bare Pt(111), one impact of a neutral 4 eV Xe atom, incident at 45° from the normal, on a line that passes 0.94 Å from Pt at the top and 1.90 Å from Pt at the top, slab at 0 K, depths below the host's highest atom, negative above it | r2SCAN molecular dynamics (remark: one trajectory, not a mean) | projectile depth at 137.1 fs -2.12 Å | projectile depth at 173.1 fs -2.10 Å | projectile depth at 245.1 fs -2.62 Å | projectile depth at 311.1 fs -3.30 Å | projectile depth at 347.1 fs -3.69 Å | projectile depth at 419.1 fs -4.42 Å
Si(100)-2×1 fully covered by F-Si-Si-F dimers, one impact of a neutral 25 eV Ar atom, incident along the normal, aimed at a point 0.1 Å from the middle of the widest gap between the top atoms, on a line that passes 1.89 Å from Si 1.2 Å below the top and 0.15 Å from Si 2.5 Å below the top, slab at 0 K, depths below the host's highest atom, negative above it | r2SCAN molecular dynamics (remark: the slab is thin for this impact; one trajectory, not a mean) | projectile depth at 1.2 fs -3.39 Å | projectile depth at 7.1 fs -2.74 Å | projectile depth at 13 fs -2.09 Å | projectile depth at 18.9 fs -1.44 Å | projectile depth at 24.9 fs -0.79 Å | projectile depth at 31 fs -0.14 Å
bare monoclinic HfO2(-111), one impact of a neutral 5 eV F atom, incident along the normal, aimed at a point 0.1 Å from the highest Hf atom, on a line that passes 1.69 Å from O at the top and 0.10 Å from Hf 0.9 Å below the top, slab at 0 K, depths below the host's highest atom, negative above it | r2SCAN molecular dynamics (remark: one trajectory, not a mean) | projectile depth at 49.2 fs -1.29 Å | projectile depth at 60.7 fs -1.91 Å | projectile depth at 74.4 fs -2.53 Å
pristine tungsten (100) surface, one impact of a neutral 25 eV He atom, incident along the normal, on a line that passes 0.19 Å from W 1.5 Å below the top and 0.21 Å from W 4.7 Å below the top, slab at 0 K, depths below the host's highest atom, negative above it | r2SCAN molecular dynamics (remark: one trajectory, not a mean) | projectile depth at 11.1 fs 0.53 Å | projectile depth at 13.7 fs 0.13 Å | projectile depth at 17.8 fs -0.99 Å | projectile depth at 19.8 fs -1.56 Å | projectile depth at 21.8 fs -2.13 Å | projectile depth at 25.6 fs -3.26 Å